At the DFT (r2SCAN) level, Pt3Ga7 (Im-3m) shows a number of electrons in occupied 5d states per Pt atom of 8.9, an EF-referenced center of mass of the occupied Pt 5d partial DOS of -4.15 eV, a number of electrons in occupied 4s states per Ga atom of 1.2, an EF-referenced center of mass of the occupied Ga 4s partial DOS of -6.21 eV, a number of electrons in occupied 4p states per Ga atom of 1.9 and an EF-referenced center of mass of the occupied Ga 4p partial DOS of -3.97 eV.
At the DFT (r2SCAN) level, triclinic Gd5Y11O24 (P1) shows an average Gd Bader charge of 2.12 e, an average Y Bader charge of 2.21 e and an average O Bader charge of -1.46 e.
According to DFT (r2SCAN), Na4PuO4 (C2/m) has an abs(m_spin) on Pu (SOC) of 3.34 μB.
According to DFT (r2SCAN), tetragonal SrRuPdSn2 (P4/nmm) has an E_f of -0.5 eV per atom.